DFT results

Within r2SCAN+SOC, BeLa$_{2}$Sb$_{2}$Te (space group P$\bar{6}$m2) (at 3 GPa) is found to have a hole mass (harmonic mean over directions) of 0.397 m_e.
Within r2SCAN, SnZn$_{4}$S$_{5}$ (space group R3m) is found to have a hole mass (harmonic mean over directions) of 0.925 m_e.